## trigonal Li3AgH2 (P-3m1, trigonal)
r2SCAN, for the best-conducting or the mean polarisation results
photon energy at which the imaginary part of the interband dielectric function reaches 1 (highest-conductivity polarization or polarization average): 0.50 eV
Epl of the lowest plasmon mode (best-conducting or average polarization): 2.95 eV

## orthorhombic BaTh2Se6 (Immm, orthorhombic)
r2SCAN+rVV10 results
theoretical density: 6.95 g cm⁻³
E_compound − E_competing phases: 68 meV/atom
cohesion energy: 5.35 eV atom⁻¹
total DOS at the Fermi energy: 0.14 per eV per atom

## monoclinic K3Cu4Se4 (C2/m, monoclinic), wavelength: 633, thickness: 10
r2SCAN, from the optical spectrum results
Drude plasma energy ħω_p: 2.13 eV

## ScAlCO (P63mc)
r²SCAN results
E_f: -1.93 eV atom⁻¹